Computed values

Q: What does r2SCAN give for LiAlGeTe4 in I-4?
A: The bulk modulus B_0 is 22 GPa.